First-principles data

compound & space group & case & method & result \\
\hline
Au3Cu2 & I4/mmm & (110) surface, 6.0 Å film & r2SCAN & calculated VBM–CBM gap 0.0 eV \\
hexagonal BaPdGa & #194 & - & vdW-DF2 & elastic constant C33 44.41 GPa; elastic constant C44 9.35 GPa; Poisson's ratio (Hill) 0.423 \\
trigonal NaPdO6I & #149 & (11-20) surface, 5.1 Å film & r2SCAN & electron affinity 6.9 eV \\
NbTe2 & P-6m2 & sheet, 1 layer & r2SCAN+D3(BJ) & density of states within about 0.2 eV of the Fermi energy 0.976 states/eV per atom \\
Ti2SnN & P63/mmc & neutral Ti vacancy, 32-atom cell, from the pure elements & SevenNet-l3i5 (machine-learned potential) & E_f 2.1 eV \\
rhombohedral CaPtZn2 & #160 & (11-20) surface, 8.7 Å film & PBEsol & surface energy σ 1.0 J/m2 \\
hexagonal Hf3C2Sb & #194 & neutral Sb antisite on the Hf site (3-fold site), 48-atom cell & optB88-vdW & density of states within about 0.4 eV of the Fermi energy 0.345 states/eV per atom \\
monoclinic Zr2VS4Te2 & #8 & - & rVV10 & incompressibility 26 GPa \\